Computed values

Within HSE06-D3//r²SCAN+rVV10, W(NtBu)2(NMe2)2 adsorbed on Si(100)-(2×1), with one NH2 and one H on each dimer, and every NH2 on the same side of the row (molecularly adsorbed at 0.42 per nm²) (remark: not checked against measurements) is found to have an adsorption energy (negative if bound) of -0.86 eV.
Within r²SCAN, polar orthorhombic HfO2 (space group 29) with cation-site Y at 6.25% and compensating O vacancies on 1.56% of the O sublattice (on a (001) polar-phase template at -3% epitaxial strain, in its own energetically favored orientation, one Hf30Y2O63 quasirandom configuration) (remark: not checked against measurements) is found to have an energy relative to the polar Pca21 film of -61.5 meV per formula unit.